α-Al2O3, Ge_Al-V_O associate, charge 0, spin 1/2, about C1 symmetry, nucleus: Al with 5 O at 1.85 to 1.97 Å, 2.91 Å from the atom with the most spin by PBEsol on HSE06 geometries (remark: the isotropic part lacks core polarization) → isotropic ²⁷Al hyperfine coupling a 310 MHz, axial ²⁷Al hyperfine coupling b (A∥ = a + 2b) 15.2 MHz
wurtzite AlN (P63mc), Al_N, charge +3, spin 1/2, about C1 symmetry, nucleus: Al with 4 N at 1.87 to 1.91 Å, 4.68 Å from the atom with the most spin by r2SCAN on HSE06 geometries (remark: this charge is never the stable one; the isotropic part lacks core polarization) → isotropic ²⁷Al hyperfine coupling a 25.4 MHz, axial ²⁷Al hyperfine coupling b (A∥ = a + 2b) 2.04 MHz